First-principles data

## Sn6Ge9Si [Cm], neutral Ge vacancy (site 9 of 9), 32-atom cell, from the pure elements
DFT-HSE06 results
remark: doubtful: it includes the strain energy of another functional's geometry
energy of formation: 2.2 eV

## YCuSi [P4/nmm, no. 129], neutral Si monovacancy (V_Si), 24-atom cell, from the pure elements
DFT-PBEsol results
energy of formation: 2.9 eV

## Nb6Mo5Co [C2/m, no. 12], neutral Co on the Nb site (Co_Nb) (next to 1 Co and 7 Mo), 24-atom cell, from the pure elements
DFT-r2SCAN results
energy of formation: 1.1 eV

## rock-salt LaS [Fm-3m], neutral H interstitial, 32-atom cell, S-rich
r2SCAN+SOC results
remark: doubtful: it includes the strain energy of another functional's geometry
energy of formation: -0.1 eV

## CoSi4 [P3121], neutral Co vacancy, 30-atom cell, Si-rich
PET-OMAD-S (machine-learned potential) results
energy of formation: 2.0 eV

## Ca6ZnAl [C2/m, no. 12], neutral Zn monovacancy (V_Zn), 32-atom cell, from the pure elements
BEEF-vdW results
remark: doubtful: it includes the strain energy of another functional's geometry
energy of formation: 1.0 eV

## Y2VIr3 [R-3m, no. 166], neutral Ir on the vanadium site (Ir_V), 24-atom cell, from the pure elements
DFT-r2SCAN results
energy of formation: 0.6 eV

## ordered Sn0.8Ge0.2S0.8Se1.2 [P3m1, no. 156], neutral Se on the Sn site (Se_Sn) (site 2 of 4), 45-atom cell, from the pure elements
rVV10 results
energy of formation: 1.3 eV

## Rb2Mo3As3 [P-6m2], neutral Rb vacancy (site 1 of 2), 32-atom cell, from the pure elements
MACE-MPA-0 (machine-learned potential) results
energy of formation: 1.2 eV

## ordered Zr0.25Ti0.75Au [P4mm, no. 99], neutral Ti monovacancy (V_Ti) (next to 6 Au, 6 Ti and 2 Zr), 32-atom cell, from the pure elements
DFT-PBEsol results
energy of formation: 2.8 eV

## Mg4Pd3In [P4/mmm, no. 123], neutral In on the Pd site (In_Pd) (site 1 of 3), 32-atom cell, from the pure elements
DFT-r2SCAN results
energy of formation: 1.3 eV

## Al2B4PAs5 [Cm, no. 8], neutral As monovacancy (V_As) (site 4 of 5), 36-atom cell, from the pure elements
PET-OMat-S (machine-learned potential) results
energy of formation: 2.2 eV

## ordered Hg0.125Zn0.875S [Cm, no. 8], neutral Hg on the Zn site (Hg_Zn) (site 1 of 7), 32-atom cell, from the pure elements
DFT-r2SCAN results
energy of formation: 1.7 eV

## Zr3Cr2N5 [C2/m, no. 12], neutral Zr monovacancy (V_Zr) (site 1 of 2), 30-atom cell, from the pure elements
DFT-HSE06 results
remark: doubtful: it includes the strain energy of another functional's geometry
energy of formation: 2.0 eV

## KScSeTe [R3m, no. 160], neutral K monovacancy (V_K), 28-atom cell, from the pure elements
DFT-r2SCAN results
energy of formation: 2.6 eV

## Cd5Hg2ZnS8 [P1], neutral Cd interstitial, 32-atom cell, from the pure elements
vdW-DF-cx results
remark: doubtful: it includes the strain energy of another functional's geometry
energy of formation: 0.9 eV

## AgCu8Sn3 [C2, no. 5], neutral Ag on the Sn site (Ag_Sn) (next to 12 Cu), 48-atom cell, from the pure elements
OFR2 results
remark: doubtful: it includes the strain energy of another functional's geometry
energy of formation: 0.2 eV

## Au7In6Sb2 [P-3m1, no. 164], neutral O interstitial (O_i), 45-atom cell, from the pure elements
DFT-PBEsol results
energy of formation: -1.3 eV

## PtPdTe2Se2 [Pc, no. 7], neutral Pt monovacancy (V_Pt), 24-atom cell, from the pure elements
optB86b-vdW results
remark: doubtful: it includes the strain energy of another functional's geometry
energy of formation: 0.8 eV

## LiBa3Ta2O9 [P-3m1], neutral O vacancy (next to 1 Li and 1 Ta), 30-atom cell, from the pure elements
DFT (LDA) results
remark: doubtful: it includes the strain energy of another functional's geometry
energy of formation: 0.4 eV

## ordered In0.6Al0.4As [C2/m, no. 12], neutral Al monovacancy (V_Al), 30-atom cell, from the pure elements
DFT (LDA) results
remark: doubtful: it includes the strain energy of another functional's geometry
energy of formation: 2.0 eV

## In4N3As [P3m1, no. 156], neutral N monovacancy (V_N) (site 2 of 3), 32-atom cell, from the pure elements
DFT-HSE06 results
remark: doubtful: it includes the strain energy of another functional's geometry
energy of formation: 1.6 eV

## Ti3Hf2C2N3 [R-3m], neutral H interstitial, 40-atom cell, from the pure elements
r2SCAN+SOC results
remark: doubtful: it includes the strain energy of another functional's geometry
energy of formation: 1.6 eV

## Cs2PtCl2Br2 [Pmm2, no. 25], neutral Pt on the Br site (Pt_Br), 28-atom cell, from the pure elements
TM results
remark: doubtful: it includes the strain energy of another functional's geometry
energy of formation: 5.5 eV

## RbKSe5 [Cm, no. 8], neutral Rb self-interstitial (Rb_i), 28-atom cell, from the pure elements
DFT-PBEsol results
energy of formation: 0.0 eV

## Sr2PtNSb [P4/mmm, no. 123], neutral Sb monovacancy (V_Sb), 30-atom cell, from the pure elements
PET-OMAD-S (machine-learned potential) results
energy of formation: 1.2 eV

## Y2Pt3PdGe4 [P-4m2, no. 115], neutral Ge monovacancy (V_Ge) (site 3 of 3), 30-atom cell, from the pure elements
rev-vdW-DF2 results
remark: doubtful: it includes the strain energy of another functional's geometry
energy of formation: 1.6 eV

## TiNbCo5Al [P4/mmm, no. 123], neutral Al monovacancy (V_Al), 32-atom cell, from the pure elements
PET-OMat-S (machine-learned potential) results
energy of formation: 2.7 eV

## magnesium metavanadate [C2/m, no. 12], neutral Ne interstitial (Ne_i), 54-atom cell, from the pure elements
DFT-HSE06 results
remark: doubtful: it includes the strain energy of another functional's geometry
energy of formation: 0.3 eV

## ScInAl6N8 [P3m1], neutral N vacancy (site 4 of 8), 48-atom cell, from the pure elements
DFT-r2SCAN results
energy of formation: 6.3 eV

## NaSrAs [F-43m, no. 216], neutral Na monovacancy (V_Na), 24-atom cell, from the pure elements
DFT-PBEsol results
energy of formation: 2.0 eV

## Sr2H3B5O11 [C2], neutral O vacancy (site 6 of 6), 42-atom cell, from the pure elements
DFT-PBEsol results
energy of formation: 6.3 eV